At the r2SCAN + T-matrix and Boltzmann transport level, S on N's site in beta-Si3N4 (space group P63/m) (2c (on the threefold axis) N site, charge +1, no free-carrier scattering, 1e20 defects/cm³, averaged over directions) (remark: this method missed its lab check on dopants that give free carriers; the defect's scattering is probably a little low; this method makes the pure crystal's conductivity far too high) shows an added thermal resistivity at 300 K of 3.2 m K/kW.